First-principles data

S on O's site near the interface of amorphous HfO2 on monolayer WS2, 3.0 Å into the amorphous HfO2 from interface 1, at a site bonded to 3 Hf / HSE06+D3(BJ) (remark: one site in one model; a metastable level; includes a wider rearrangement of the stack; not converged with the cell's size; this method missed its lab check) / vertical level for charge +3 → +2 above the VBM of monolayer WS2: 1.24 eV / ionic relaxation energy in charge state +2 after a vertical transition from charge state +3: 1.12 eV / mass-weighted displacement ΔQ between charge states +3 and +2: 4.0 amu^½ Å